Simulation summary

When CaWON2 [Pna2_1] is calculated with r2SCAN, the volume per atom is 12.2 A^3/atom.
When a (11-23)-oriented surface of CsLaCd2Te2S2 [R-3m] is calculated with r2SCAN+rVV10 (remark: perhaps lowered by a distortion), the surface energy σ is 0.40 J/m2.
We ran r2SCAN, harmonic on CuTi3S6 [R-3] (element: Cu) and found that its 1D u_rms(Cu) at 298 K (r2SCAN) is 0.140 Å.
When Ga2SnSe3 [P3m1] is calculated with r2SCAN, the bulk modulus B0 is 18 GPa.